{"compound": "solid C7H16BN (SMILES [BH3-][N+]12CCC(CC1)CC2)", "system": "molecular crystal, space group P213, 4 formula units per primitive cell", "method": "rev-vdW-DF2", "remark": "this method missed its lab check on differences between like compounds", "change in zero-point energy on sublimation [kJ/mol]": -3.3}
{"compound": "solid Hf(C6H10NO)2(NEt2)2 (C6H10NO has SMILES CN=C(C)C=C(C)[O-])", "system": "molecular solid, space group: C2/c, formula units per primitive cell: 2, packing: hypothetical, from the Zr analog", "method": "rev-vdW-DF2", "remark": "this method missed its lab check on differences between like compounds", "change in zero-point energy on sublimation [kJ/mol]": -3.2}
{"compound": "solid Mn(C5H4I)(CO)3 (C5H4I has SMILES Ic1cc[cH-]c1)", "system": "crystallizing as discrete molecules in P212121, with Z = 4 for the primitive cell", "method": "rev-vdW-DF2", "remark": "this method missed its lab check on differences between like compounds", "change in zero-point energy on sublimation [kJ/mol]": -2.5}